Simulation summary

rutile SnO2 (space group P42/mnm), Al on Sn's site next to F on O's site, charge +1, spin 1/2, about Cs symmetry, nucleus: Sn with 6 O at 2.02 to 2.24 Å, 2.24 Å from the atom with the most spin; HSE (remark: the isotropic part lacks core polarization); Fermi contact term of the ¹¹⁹Sn hyperfine interaction 84.5 MHz; axial component b of the tin-119 hyperfine tensor (A∥ = A_iso + 2b) 4.62 MHz